{"compound": "Ru(0001) surface with a monolayer of hydrogen adsorbed at fcc hollow sites", "system": "C atom (in C8H22N2Si; bonded to N and 3 C; C-N 1.48 Å, C-C 1.53 Å) of reacted SiH2(NHtBu)2 (turned into C8H23N2Si (with H from the slab, on Ru)), at a coverage of 0.63/nm²", "method": "r²SCAN ΔSCF on r²SCAN+rVV10 geometries", "remark": "not checked against measurements; other products may be lower; the hole is probably overscreened in this small cell; a charge-transfer final state, so the main line may lie higher", "core-level C 1s binding-energy shift (relative to C bonded to N and 3 C in gaseous SiH2(NHtBu)2, after adding the adsorbate-free surface's work function) [eV]": 0.22, "final-state (screening) part of the C 1s shift (relative to C bonded to N and 3 C in gaseous SiH2(NHtBu)2, after adding the adsorbate-free surface's work function) [eV]": -1.43}
{"compound": "cubic diamond (carbon)", "system": "substitutional Rh atom (Rh_{C}), charge +1, atom: C with 3 C at 1.50 to 1.51 Å and 1 Rh at 1.82 Å, 1.8 Å from the defect", "method": "PBEsol ΔSCF on r²SCAN geometries", "remark": "such values missed their lab check; one k-point can split like atoms by about 0.3 eV", "E_B(C 1s) − E_B(C 1s, perfect crystal) [eV]": 0.33}
{"compound": "hydroxyl-covered monoclinic ZrO2(-111) with a bridging OH density of 4.5 × 10¹⁴ cm⁻²", "system": "C atom (in C5HF6O2; bonded to 3 F and C; one of 2 alike) of reacted hexafluoroacetylacetone (enol) (split into C5HF6O2 (on Zr) and H (on O)), at a coverage of 0.75/nm²", "method": "r²SCAN ΔSCF on r²SCAN+rVV10 geometries", "remark": "not checked against measurements; other products may be lower", "C 1s BE shift relative to the free Hhfac molecule (C bonded to 3 F and C), 2-atom average [eV]": -1.48, "initial-state part of the C 1s shift (relative to C bonded to 3 F and C in gaseous Hhfac, a mean over 2 such atoms) [eV]": -0.29, "final-state (screening) part of the C 1s shift (relative to C bonded to 3 F and C in gaseous Hhfac, a mean over 2 such atoms) [eV]": -1.19}
{"compound": "chlorinated (-111) surface of monoclinic HfO2 carrying 2.3 terminal (singly bonded) and 6.9 bridging Cl per nm²", "system": "C atom (bonded to 3 H and O) of intact adsorbed MeOH, at a coverage of 0.76/nm²", "method": "r²SCAN ΔSCF on r²SCAN+rVV10 geometries", "remark": "not checked against measurements", "C 1s core-level shift (CLS) with respect to carbon bonded to 3 H and one O in the free methanol molecule [eV]": -0.18, "initial-state part of the C 1s shift (relative to C bonded to 3 H and O in gaseous MeOH) [eV]": 1.33, "final-state (screening) part of the C 1s shift (relative to C bonded to 3 H and O in gaseous MeOH) [eV]": -1.51}
{"compound": "α-cristobalite SiO2(101) surface with 4.9 single silanol groups per nm²", "system": "C atom (in C4H13N2Si; bonded to 3 H and N; one of 4 alike) of the adsorbed product of the step O-H* + SiH(NMe2)3 → O-SiH(NMe2)2* + HNMe2, at a coverage of 0.61/nm²", "method": "r²SCAN ΔSCF on r²SCAN+rVV10 geometries", "remark": "not checked against measurements; the product may have lower forms", "C 1s core-level shift (CLS) referenced to C with 3 H and one N as bonded neighbors in the free tris(dimethylamino)silane (3DMAS) molecule [eV]": 0.08}
{"compound": "ZnO(0001) (wurtzite, hydroxylated, 5.6 bridging OH/nm²)", "system": "C atom (in C4H9O; bonded to O and 3 C) of the adsorbed product of the step OH* + tBuOH → OtBu* + H2O, at a coverage of 0.92/nm²", "method": "HSE06 ΔSCF on r²SCAN+rVV10 geometries", "remark": "not checked against measurements; the slab has an unscreened polarization field; the product may have lower forms", "core-level C 1s binding-energy shift (relative to C bonded to O and 3 C in gaseous tBuOH) [eV]": -2.20}
{"compound": "(2×2) phase of fcc-site O on Pt(111) at 1/4 ML coverage", "system": "C atom (in C8H10O2Ru; bonded to 3 H and C; one of 2 alike) of the adsorbed product of the step Ru(dmbd)(CO)3 → Ru(dmbd)(CO)2* + CO* (dmbd = 2,3-dimethylbutadiene), at a coverage of 0.94/nm²", "method": "r²SCAN ΔSCF on r²SCAN+rVV10 geometries", "remark": "not checked against measurements; the program warned about the relaxation's electronic state; the product may have lower forms", "core-level C 1s binding-energy shift (relative to C bonded to 3 H and C in gaseous Ru(dmbd)(CO)3, after adding the adsorbate-free surface's work function) [eV]": -0.61, "initial-state part of the C 1s shift (relative to C bonded to 3 H and C in gaseous Ru(dmbd)(CO)3, after adding the adsorbate-free surface's work function) [eV]": 1.04, "final-state (screening) part of the C 1s shift (relative to C bonded to 3 H and C in gaseous Ru(dmbd)(CO)3, after adding the adsorbate-free surface's work function) [eV]": -1.65}
{"compound": "bare W(110)", "system": "C atom (bonded to 3 H and N; C-N 1.44 Å; one of 4 alike) of intact adsorbed Sn(NMe2)4, coverage 0.88 per nm²", "method": "r²SCAN ΔSCF on r²SCAN+rVV10 geometries", "remark": "not checked against measurements; at best metastable, as a reacted form is lower", "vacuum-referenced C 1s binding-energy shift (using the adsorbate-free surface work function) relative to C bonded to 3 H and N in gaseous Sn(NMe2)4 [eV]": -1.01, "ΔE_B(C 1s), initial-state part (vs. C bound to 3 H and N in gas-phase Sn(NMe2)4, adsorbate-free surface WF added) [eV]": 0.89, "final-state (screening) part of the C 1s shift (relative to C bonded to 3 H and N in gaseous Sn(NMe2)4, after adding the adsorbate-free surface's work function) [eV]": -1.90}
{"compound": "amorphous InGaZnO4 with a surface OH density of 6.9 nm⁻²", "system": "C atom (in C4H11O3Si; bonded to 2 H, O and C; one of 2 alike) of the adsorbed product of the step O-Si(OEt)3* + H2O → O-Si(OH)(OEt)2* + EtOH (earlier: Si(OEt)4 binds at O-H and loses OEt as EtOH), at a coverage of 0.86/nm²", "method": "PBEsol ΔSCF on r²SCAN+rVV10 geometries", "remark": "not checked against measurements; one small patch, and a learned potential made the glass; the surface is metastable, as it has a lower form; the product may have lower forms", "C 1s BE shift vs. the C bonded to C, O and 2 H in tetraethoxysilane vapour [eV]": -1.17}
{"compound": "SiO2 on the polar planes of SiC (4H polytype)", "system": "C atom (bonded to 3 Si at 1.79 to 1.80 Å; 2.4 Å from the defect's centre; 1.0 Å into the 4H-SiC from the interface at the Si face (0001) of 4H-SiC) at a Si vacancy with added 2 H (charge -1; spin moment 1 μB; 3.4 Å into the 4H-SiC from the interface at the Si face (0001) of 4H-SiC) in a stack", "method": "PBEsol ΔSCF on HSE06 geometries", "remark": "atoms' shifts narrowly missed their lab check; one small model of the interface; the mean of any spin-split line", "C 1s XPS peak shift toward higher binding energy relative to the mean line inside defect-free 4H-SiC [eV]": -1.74}
{"compound": "bare Mo(110)", "system": "C atom (bonded to 2 H, N and C; one of 4 alike) of intact adsorbed Zr(NEtMe)4, coverage 0.65 per nm²", "method": "RPBE ΔSCF on r²SCAN+rVV10 geometries", "remark": "not checked against measurements", "core-level C 1s binding-energy shift (relative to C bonded to 2 H, N and C in gaseous Zr(NEtMe)4, after adding the adsorbate-free surface's work function) [eV]": -0.69}
{"compound": "β-Si3N4 (0001) surface without adsorbates", "system": "C atom (bonded to F and 2 C, and to N of the surface) of intact adsorbed hexafluorobutadiene, at a coverage of 0.67/nm²", "method": "PBEsol ΔSCF on r²SCAN+rVV10 geometries", "remark": "not checked against measurements; the surface is metastable, as it has a lower form; at best metastable, as a reacted form is lower", "ΔE_B(C 1s) relative to C(2 C, F) in gaseous C4F6 [eV]": 0.67}
{"compound": "bare In0.5Ga0.5As(110)", "system": "C atom (bonded to O and 2 C) of intact adsorbed hexafluoroacetylacetone (enol), coverage 0.69 per nm²", "method": "PBEsol ΔSCF on r²SCAN+rVV10 geometries", "remark": "not checked against measurements; the alloy is an ordered stand-in; less sure, as electrons probably drifted into a level that the hole pulls down", "C 1s binding energy shift relative to C bonded to O and 2 C in gas-phase Hhfac (heavy-atom neighbors at 1.23, 1.43 and 1.54 Å) [eV]": -3.42}
{"compound": "surface-hydroxylated anatase TiO2(001) (4.7 OH_t/nm²)", "system": "C atom (bonded to 3 H and N; one of 2 alike) of intact adsorbed HNMe2, at a coverage of 0.78/nm²", "method": "r²SCAN ΔSCF on r²SCAN+rVV10 geometries", "remark": "not checked against measurements; the real surface's full reconstruction is left out; at best metastable, as a reacted form is lower", "C 1s XPS chemical shift relative to C bonded to 3 H and N in gaseous dimethylamine (HNMe2) [eV]": -0.18, "initial-state part of the C 1s shift (relative to C bonded to 3 H and N in gaseous HNMe2) [eV]": 1.24, "final-state (screening) part of the C 1s shift (relative to C bonded to 3 H and N in gaseous HNMe2) [eV]": -1.42}
{"compound": "H-terminated Ge(100)-(2×1) (one H per dimer atom)", "system": "C atom (in C8H24N4Ta; bonded to 3 H and N; one of 8 alike) of the adsorbed product of the step Ge-H* + Ta(NMe2)5 → Ge-Ta(NMe2)4* + HNMe2, at a coverage of 0.78/nm²", "method": "PBEsol ΔSCF on r²SCAN+rVV10 geometries", "remark": "not checked against measurements; the product may have lower forms", "shift of the C 1s binding energy relative to C bonded to 3 H and N in gaseous Ta(NMe2)5 [eV]": 0.19}
{"compound": "bare (111)-oriented copper surface", "system": "C atom (bonded to 3 H and C) of intact adsorbed HNEtMe, at a coverage of 1.14/nm²", "method": "r²SCAN ΔSCF on r²SCAN+rVV10 geometries", "remark": "not checked against measurements; the hole is probably overscreened in this small cell", "core-level C 1s binding-energy shift (relative to C bonded to 3 H and C in gaseous HNEtMe, after adding the adsorbate-free surface's work function) [eV]": -0.80, "final-state (screening) part of the C 1s shift (relative to C bonded to 3 H and C in gaseous HNEtMe, after adding the adsorbate-free surface's work function) [eV]": -2.15}
{"compound": "hydroxylated (0001) surface of α-Al2O3 with a bridging OH density of 15.3 nm⁻²", "system": "C atom (in a molecule with no bond to the surface; bonded to 3 H and O) of intact adsorbed SiMe3(OMe), at a coverage of 0.73/nm²", "method": "r²SCAN ΔSCF on r²SCAN+rVV10 geometries", "remark": "not checked against measurements", "ΔE_B(C 1s) relative to C bonded to 3 H and O in the free SiMe3(OMe) molecule [eV]": -0.96, "initial-state part of the C 1s shift (relative to C bonded to 3 H and O in gaseous SiMe3(OMe)) [eV]": -0.04, "final-state (screening) part of the C 1s shift (relative to C bonded to 3 H and O in gaseous SiMe3(OMe)) [eV]": -0.92}
{"compound": "4H-SiC(0001):H (one H on every first-layer Si)", "system": "C atom (in C6H18HfN3; bonded to 3 H and N; one of 6 alike) of the adsorbed product of the step Si-H* + Hf(NMe2)4 → Si-Hf(NMe2)3* + HNMe2, at a coverage of 1.02/nm²", "method": "HSE06 ΔSCF on r²SCAN+rVV10 geometries", "remark": "not checked against measurements; the product may have lower forms", "core-level shift of C 1s, referenced to C bonded to 3 H and N in isolated Hf(NMe2)4, mean of 8 such atoms [eV]": 0.01}
{"compound": "TiN(111), with a full layer of NH in the places of the next N", "system": "C atom (in C2H5Zn; bonded to 3 H and C) of the adsorbed product of the step N-H* + ZnEt2 → N-ZnEt* + C2H6, coverage 1.08 per nm²", "method": "PBEsol ΔSCF on r²SCAN+rVV10 geometries", "remark": "not checked against measurements; an idealized termination; the product may have lower forms; the hole is probably overscreened in this small cell", "C 1s CLS (reference: C bonded to 3 H and C in gas-phase Et2Zn, work function φ of the adsorbate-free surface added) [eV]": -2.11}
{"compound": "clean (001)-oriented C54 TiSi2 surface", "system": "C atom (in C6H18N3Ti; bonded to 3 H and N; 2.9 Å above the adsorbate-free surface's top heavy atom) of reacted TiCp(NMe2)3 (split into C6H18N3Ti (on Si and Ti) and C5H5 (on Ti)), at a coverage of 0.64/nm²", "method": "PBEsol ΔSCF on r²SCAN+rVV10 geometries", "remark": "not checked against measurements; the thin slab distorts; the surface is metastable, as it has a lower form; other products may be lower", "core-level C 1s binding-energy shift (relative to C bonded to 3 H and N in gaseous TiCp(NMe2)3, after adding the adsorbate-free surface's work function) [eV]": -0.91}
{"compound": "Si(100)-(2×1), with one Cl on each dimer atom", "system": "C atom (in CH2O; bonded to 2 H and O, and to Si of the surface) of reacted HCHO (inserted into a surface Si-Si bond), coverage 0.85 per nm²", "method": "PBEsol ΔSCF on r²SCAN+rVV10 geometries", "remark": "not checked against measurements; other products may be lower", "C 1s XPS chemical shift vs. the C atom bonded to 2 H and O in the free HCHO molecule [eV]": -3.72}
{"compound": "bare Ta(110)", "system": "C atom (in C3H9Si; bonded to 3 H and Si) of reacted SiMe3Cl (split into C3H9Si (on Ta) and Cl (on Ta)), coverage 0.81 per nm²", "method": "r²SCAN ΔSCF on r²SCAN+rVV10 geometries", "remark": "not checked against measurements; other products may be lower", "work-function-corrected C 1s BE shift (adsorbate-free surface Φ added) relative to C bonded to 3 H and Si in gas-phase TMSCl [eV]": -1.43, "initial-state part of the C 1s shift (relative to C bonded to 3 H and Si in gaseous SiMe3Cl, after adding the adsorbate-free surface's work function) [eV]": 0.87, "final-state (screening) part of the C 1s shift (relative to C bonded to 3 H and Si in gaseous SiMe3Cl, after adding the adsorbate-free surface's work function) [eV]": -2.30}
{"compound": "β-Ga2O3 (010) surface without adsorbates", "system": "C atom (in C5H7O2; bonded to 3 H and C; one of 2 alike) of reacted acetylacetone (enol) (split into C5H7O2 (on Ga) and H (on O)), at a coverage of 0.73/nm²", "method": "PBEsol ΔSCF on r²SCAN+rVV10 geometries", "remark": "not checked against measurements; the surface is metastable, as it has a lower form; other products may be lower", "core-level C 1s binding-energy shift relative to C bonded to 3 H and C in gaseous Hacac, a mean over 2 such atoms [eV]": -0.04}
{"compound": "Ir(111), with a quarter layer of O in fcc hollows (2×2)", "system": "C atom (bonded to 3 H and Si; one of 2 alike) of intact adsorbed SiMe2Cl2, coverage 0.98 per nm²", "method": "PBEsol ΔSCF on r²SCAN+rVV10 geometries", "remark": "not checked against measurements; at best metastable, as a reacted form is lower", "core-level C 1s binding-energy shift (relative to C bonded to 3 H and Si in gaseous SiMe2Cl2, after adding the adsorbate-free surface's work function) [eV]": -0.77}
{"compound": "clean GaAs(110) slab", "system": "C atom (bonded to H, 2 C and Mg; one of 7 alike) of intact adsorbed MgCp2, at a coverage of 0.74/nm²", "method": "r²SCAN ΔSCF on r²SCAN+rVV10 geometries", "remark": "not checked against measurements; partly dissociated, with a bond stretched by over 18%", "carbon 1s core-electron binding energy shift (ΔCEBE) relative to the C site bonded to H, 2 C and Mg in a free magnesocene molecule [eV]": -0.97, "ground-state (initial-state) contribution to the C 1s CLS relative to C bonded to H, 2 C and Mg in gas-phase MgCp2 [eV]": 0.47, "final-state (screening) contribution to the C 1s binding-energy shift relative to C bonded to H, 2 C and Mg in gaseous MgCp2 [eV]": -1.44}
{"compound": "bare Rh(111)", "system": "C atom (in C2H6N; bonded to 3 H and N; one of 2 alike) of the adsorbed product of the step Hf(NMe2)4 → Hf(NMe2)3* + NMe2*, coverage 1.01 per nm²", "method": "r²SCAN ΔSCF on r²SCAN+rVV10 geometries", "remark": "not checked against measurements; the product may have lower forms", "core-level C 1s binding-energy shift (relative to C bonded to 3 H and N in gaseous Hf(NMe2)4, a mean over 8 such atoms, after adding the adsorbate-free surface's work function) [eV]": -0.61, "initial-state part of the C 1s shift (relative to C bonded to 3 H and N in gaseous Hf(NMe2)4, a mean over 8 such atoms, after adding the adsorbate-free surface's work function) [eV]": 1.87, "final-state (screening) part of the C 1s shift (relative to C bonded to 3 H and N in gaseous Hf(NMe2)4, a mean over 8 such atoms, after adding the adsorbate-free surface's work function) [eV]": -2.48}
{"compound": "bare (0001)-oriented cobalt surface", "system": "C atom (bonded to 3 H and N; one of 2 alike) of intact adsorbed 1,3-dimethylimidazol-2-ylidene, at a coverage of 1.19/nm²", "method": "RPBE ΔSCF on r²SCAN+rVV10 geometries", "remark": "not checked against measurements; the hole is probably overscreened in this small cell", "core-level C 1s binding-energy shift (relative to C bonded to 3 H and N in gaseous IMe, after adding the adsorbate-free surface's work function) [eV]": -0.96}
{"compound": "bare bixbyite In2O3(111)", "system": "C atom (bonded to 2 H, C and S) of intact adsorbed EtSH, coverage 0.56 per nm²", "method": "PBEsol ΔSCF on r²SCAN+rVV10 geometries", "remark": "not checked against measurements; at best metastable, as a reacted form is lower", "ΔE_B(C 1s) vs. C bonded to 2 H, C and S in the free CH3CH2SH molecule [eV]": -0.39}
{"compound": "(100)-oriented Si0.5Ge0.5 with a bare surface (tilted dimers, p(2×2) superstructure)", "system": "C atom (bonded to 3 H and N; one of 2 alike) of intact adsorbed SiMe3(NMe2), at a coverage of 0.82/nm²", "method": "r²SCAN ΔSCF on r²SCAN+rVV10 geometries", "remark": "not checked against measurements; one random arrangement of the alloy", "C 1s CLS (reference: C bonded to 3 H and 1 N in gaseous TMSDMA) [eV]": -0.11, "C 1s core-level shift in the initial-state approximation, referenced to C bonded to 3 H and N in gaseous Me3SiNMe2 [eV]": 1.90, "core-hole screening contribution to the C 1s BE shift with respect to C bonded to 3 H and one N in the free Me3SiNMe2 molecule [eV]": -2.01}